First-principles data

Ag2 Cd1 [No. 71] | optB88-vdW | DOS within ~0.2 eV of E_F: 0.299 states/eV per atom | Fermi velocity averaged over the Fermi surface: 13.12 10⁵ m/s
tetragonal LaC2 [I4/mmm], (001) surface, 13.1 Å film | PBE | DOS within ~0.2 eV of E_F: 0.347 states/eV per atom
B2 FeRh(110) slab [No. 221], 8.5 Å film | PBE | DOS within ~0.2 eV of E_F: 0.777 states/eV per atom | spin polarisation near the Fermi level: -65.15 % | maximum local spin moment: 3.277 μ_B
In, (001) film, about 7 Å thick, with Sb for the outermost In | PBE | DOS within ~0.2 eV of E_F: 0.758 states/eV per atom
Cs2 F1 N1, (100) film, about 7 Å thick (on the ordered crystal's own axes), with K for the outermost Cs | r²SCAN | DOS within ~0.2 eV of E_F: 0.808 states/eV per atom
C54-TiSi2(100) slab, 4.8 Å film | PBEsol | DOS within ~0.2 eV of E_F: 0.620 states/eV per atom
In3 Y1, (111) film, about 10 Å thick, with Mg for the outermost In | PBE (remark: doubtful) | DOS within ~0.2 eV of E_F: 0.786 states/eV per atom
diamond-cubic Ge [No. 227] | PBE+rVV10L | DOS within ~0.2 eV of E_F: 0.017 states/eV per atom
Co1 Ge3 Hf3 Pd2 [No. 38] | PBE | DOS within ~0.2 eV of E_F: 0.591 states/eV per atom
As1 Bi1 Ga2(11-20) slab [No. 160], 6.4 Å film | vdW-DF-cx | DOS within ~0.2 eV of E_F: 0.107 states/eV per atom
Rh1 Ru2(001) slab [No. 63], 6.4 Å film | optB88-vdW | DOS within ~0.2 eV of E_F: 1.362 states/eV per atom
Re1 S1 Te1 [No. 186], sheet, 1 layer | MS2 | DOS within ~0.2 eV of E_F: 0.736 states/eV per atom
Al1 Cu1(110) slab [No. 123], 9.8 Å film | PBEsol | DOS within ~0.2 eV of E_F: 0.387 states/eV per atom
Al2 Co1, (001) film, about 8 Å thick | PBEsol (remark: doubtful) | DOS within ~0.2 eV of E_F: 1.095 states/eV per atom
TaW, (100) film, about 10 Å thick | PBEsol | DOS within ~0.2 eV of E_F: 1.238 states/eV per atom
MnP-type NiSi [Pnma], (001) surface, 5.6 Å film | LDA | DOS within ~0.2 eV of E_F: 0.621 states/eV per atom